HSE06 gives B5P3Sb2 [R3m] (+3% biaxial strain parallel to (0001), zero out-of-plane strain) a calculated band-gap energy of 0.9 eV.
r²SCAN gives Ca2InSbO6 [C2/m] ((100) biaxial strain, ε = -0.8%) a frequency of the lowest Γ-point optical mode (negative values denote imaginary frequencies) of 62.50 1/cm, an average ε∞ of 3.850 and an isotropically averaged refractive index n(λ → ∞) of 1.962.
Measurements on unstrained HfO2 (phase not stated) find a smallest direct gap of 5.9 eV. DD-r2SCANH+SOC predicts that tetragonal HfO2 (ε_[110] = -1%, uniaxial) has a calculated lowest direct band-gap energy E_dir of 7.187 eV.
rev-vdW-DF2 predicts that Ge3SbGaTe6 [R3m] (remark: doubtful: it includes the strain energy of another functional's geometry) has an E_form of -0.1 eV atom⁻¹.
EAM (force field) gives ordered Mo2.5W0.5Co [P-4m2] a cell volume per atom of 15 Å3/atom.
r2SCAN+D3(BJ) gives NiTe [R-3m] (+2% uniaxial strain along [1-100], other dimensions held) (remark: without LO-TO splitting) a top zone-centre optical mode of 247 1/cm.
HSE12s predicts that Nb5Mo3 [P4/mmm] has a DOS within ~0.2 eV of EF of 0.742 states/eV per atom.
rev-vdW-DF2 predicts that KGaSnS4 [I-4] has an elastic stiffness constant C33 of 24.53 GPa, an elastic stiffness constant C44 of 10.09 GPa, a ν (Hill average) of 0.268, a vL (polycrystal) of 3.380 km/s, a polycrystalline transverse sound velocity of 1.902 km/s and an elastic Debye temperature θD of 207.1 K.
r²SCAN gives ZnPb3S3Se [R3m] a cell volume per atom of 24 Å3/atom.
PBEsol gives Zr2GaS4 [P2/m] a DOS within ~0.2 eV of EF of 0.319 states/eV per atom, a modulus of rigidity (Hill average) of 24.16 GPa, an E_Hill of 59.95 GPa, a ν (Hill average) of 0.241, a vL (polycrystal) of 4.224 km/s and a polycrystalline transverse sound velocity of 2.468 km/s.
r²SCAN predicts that ordered PdIn0.5Al0.5 [P63/mmc] has a DOS within ~0.2 eV of EF of 0.298 states/eV per atom and a relative energy E_rel (reference: P4/mmm structure) of 51.07 meV/atom.
HSE06 gives Ca6SnO8 [Fm-3m] an E_form of -2.8 eV atom⁻¹.